Al1 Ba2 O6 Ta1 (#225), P = 2 GPa; r2SCAN; V/N 12.5 Å^3/atom
C2 Sb1 Ti4 Zn1 (#187); PBEsol; single-crystal elastic constant C33 235.4 GPa; single-crystal elastic constant C44 74.81 GPa; Hill-averaged Poisson ratio 0.257; speed of sound (longitudinal, polycrystalline) 6.401 km s⁻¹; transverse sound velocity v_t of the polycrystalline aggregate 3.661 km s⁻¹; Debye characteristic temperature from elastic data 502.8 K
ordered FeGa₀.₅Al₀.₅ (#139); PBEsol; magnetization M 0.33 μ_B/atom
RbSnP (R3m); PBEsol; lowest optical phonon frequency at Γ (imaginary shown as negative) 63.26 cm-1
Au1 Mg5 (#123), in the unit cell of Mg₅Ni; PBEsol; electronic density of states near the Fermi level (within about 0.2 eV) 0.378 states/eV per atom; Drude plasma energy ħω_p averaged over directions 7.603 eV; ħω_p,ab 7.714 eV; c-axis Drude plasma frequency 7.377 eV; orientationally averaged ρλ figure of merit 9.572 10⁻¹⁶ Ω m²; ρλ perpendicular to the c-axis 9.223 10⁻¹⁶ Ω m²
Br5 Cl1 Cs2 Sn1 (#107); PBEsol (remark: without LO-TO splitting); ω_max(Γ) 269 cm-1
Ca1 Cl1 N1 Sr1 (#160); PET-MAD-S 1.6 (machine-learned potential); Voigt–Reuss–Hill shear modulus 38.42 GPa; Hill-averaged Young's modulus 93.53 GPa; ΔE (vs. P63mc phase) -5.82 meV/atom; Hill-averaged Poisson ratio 0.217; speed of sound (longitudinal, polycrystalline) 5.518 km s⁻¹; transverse sound velocity v_t of the polycrystalline aggregate 3.317 km s⁻¹
ordered Cd₀.₂Zn₀.₈Se (#160), -2.25% biaxial strain in (0001), no Poisson relaxation; Stillinger-Weber (force field); strain energy E_s 11.36 meV/atom; avg. in-plane stress (+ = tension) -3.464 GPa
WPdNi2Ge2 (P4mm); r2SCAN; lowest optical phonon frequency at Γ (imaginary shown as negative) 88.03 cm-1
Cu2 In1 (#15), +2.4% biaxial strain in (010), no Poisson relaxation; CHGNet 0.3.0 (machine-learned potential); strain energy E_s 8.950 meV/atom; avg. in-plane stress (+ = tension) 3.728 GPa
Pb4CdSTe4 (R3m), +3.6% shear strain between [11-20] and [1-100]; HSE12s+SOC; calculated energy gap 0.47 eV
B3 C1 Mo6 (#38), -1.5% isotropic strain within the (001) plane; SevenNet-0 (machine-learned potential); lowest optical phonon frequency at Γ (imaginary shown as negative) -66.52 cm-1